Simulation summary

Task: estimate the GW (G0W0@HSE06) result for monoclinic CdZrSi₂O₇ (space group C2, No. 5) (-3% strain applied along the [100] axis).
Answer: theoretical direct gap E_g,dir 6.586 eV

Task: estimate the GW (G0W0@HSE06) result for orthorhombic C₄H₆N₂Te₂Pb (space group Pmmn, No. 59) (at a pressure of 1 GPa).
Answer: theoretical direct gap E_g,dir 3.403 eV

Q: What does DD-RSH-CAM give for tetragonal Tl₂SCl₄Br₂ (space group I4/mmm, No. 139)?
A: The theoretical direct gap E_g,dir is 3.537 eV.

Q: What does HSE06 give for HfTiO4 (space group P-421m)?
A: The theoretical direct gap E_g,dir is 4.028 eV.

Q: What does r²SCAN+rVV10 give for orthorhombic Ag₂SnS₂Te (space group Cmc2₁, No. 36)?
A: The theoretical direct gap E_g,dir is 0.559 eV.

Q: What does B1WC give for monoclinic H₃CdSCl₃ (space group Pm, No. 6)?
A: The theoretical direct gap E_g,dir is 3.426 eV.

Q: What does DD-RSH-CAM give for trigonal RaMgSbH (space group P3m1, No. 156) (with the lattice vectors of RaMgAsH)?
A: The theoretical direct gap E_g,dir is 2.976 eV.

Task: estimate the HSE06 result for BaCa3Ge4O12 (space group Pm) (-1.2% biaxial strain in the (100) plane).
Answer: theoretical direct gap E_g,dir 3.154 eV

Task: estimate the HSE06 result for Bi2S3 (space group P31c).
Answer: theoretical direct gap E_g,dir 1.723 eV
Experiment gives Bi2S3 (Pnma) a smallest direct gap of 1.7 eV (electrodeposited film).

Task: estimate the r²SCANh result for BaCF (space group C2/m) (+1.5% shear strain between [100] and [010]).
Answer: theoretical direct gap E_g,dir 4.516 eV

Q: What does HSE06 give for rhombohedral ZnSc₄As₄S (space group R3m, No. 160) (-1.5% strain applied along the [112̄0] axis)?
A: The theoretical direct gap E_g,dir is 1.885 eV.

Q: What does HSE06 give for tetragonal MgPb₄SSe₄ (space group I4/m, No. 87) (+0.5% biaxial strain parallel to (001)) (remark: doubtful: the k-points may have missed a band edge, or a crossing of bands)?
A: The theoretical direct gap E_g,dir is 1.526 eV.